Simulation summary

formula  symmetry  functional  result  experiment
CaAgP  No. 189  DFT (PBE)  crystal density 4.92 g/cm3; formation energy with respect to competing phases -37 meV per atom; cohesive energy (E_coh) 3.42 eV atom⁻¹; D(EF) 0.00 per eV per atom  -
Ta5Zn18  No. 12  DFT (r2SCAN)  crystal density 9.92 g/cm3; formation energy with respect to competing phases 78 meV per atom; cohesive energy (E_coh) 2.91 eV atom⁻¹; D(EF) 0.37 per eV per atom  -
Rb4CO2(C2O4)2  No. 10  DFT (r2SCAN)  crystal density 2.92 g/cm3; cohesive energy (E_coh) 5.25 eV atom⁻¹  -
Li2BeF4  No. 227  DFT (PBEsol)  crystal density 2.82 g/cm3  -
Li4WO5  No. 87  DFT (r2SCAN)  crystal density 5.56 g/cm3; formation energy with respect to competing phases 39 meV per atom; cohesive energy (E_coh) 5.20 eV atom⁻¹  -
RaSrLaI7  No. 12  r2SCAN+rVV10  crystal density 2.98 g/cm3; formation energy with respect to competing phases 91 meV per atom; cohesive energy (E_coh) 3.62 eV atom⁻¹  -
Na3Tl3Pb2F10  C2/m  DFT (r2SCAN)  crystal density 7.21 g/cm3; formation energy with respect to competing phases 44 meV per atom; cohesive energy (E_coh) 3.75 eV atom⁻¹  -
NaV2Cl6  No. 146  r2SCAN+U  crystal density 2.77 g/cm3; formation energy with respect to competing phases 78 meV per atom  -
KN3  No. 166  DFT (r2SCAN)  crystal density 2.02 g/cm3; formation energy with respect to competing phases 59 meV per atom; cohesive energy (E_coh) 3.94 eV atom⁻¹  KN3 (I4/mcm): density 2.038 g/cm³
Mn4NF5  C2  r2SCAN+U  crystal density 4.17 g/cm3; formation energy with respect to competing phases 128 meV per atom  -
BaFe(CO3)2  No. 166  DFT (r2SCAN)  crystal density 4.20 g/cm3; formation energy with respect to competing phases 29 meV per atom; cohesive energy (E_coh) 5.82 eV atom⁻¹  -
NaCaY2F9  No. 173  DFT (r2SCAN)  crystal density 4.21 g/cm3; formation energy with respect to competing phases -4 meV per atom; cohesive energy (E_coh) 5.70 eV atom⁻¹  -
Cr2UWO8  No. 3  DFT (r2SCAN)  crystal density 7.98 g/cm3; cohesive energy (E_coh) 6.24 eV atom⁻¹  -
YBiPoSe2  No. 186  optB86b-vdW  crystal density 7.21 g/cm3  -
CoSbO4  No. 14  r2SCAN+U  crystal density 6.25 g/cm3  -
Na2In2SnS6  No. 122  r2SCAN+rVV10  crystal density 3.32 g/cm3; formation energy with respect to competing phases 80 meV per atom; cohesive energy (E_coh) 3.56 eV atom⁻¹  -